Calculated properties

Crystal  Space group  Theory  Result
Ti8CN7  Fm-3m  r²SCAN  surface energy of the most stable facet and termination in the N-rich limit 1.47 J/m2; work function Φ for the most stable facet and termination at the N-rich limit 2.73 eV
Zr8N5  P-4m2  r²SCAN  surface energy of the most stable facet and termination in the N-rich limit 1.62 J/m2
Zr4ScN5  I4/m  r²SCAN  surface energy of the most stable facet and termination in the N-rich limit 1.46 J/m2
Ti4GeN2  Cmcm  r²SCAN  surface energy of the most stable facet and termination in the N-rich limit 1.57 J/m2; work function Φ for the most stable facet and termination at the N-rich limit 3.79 eV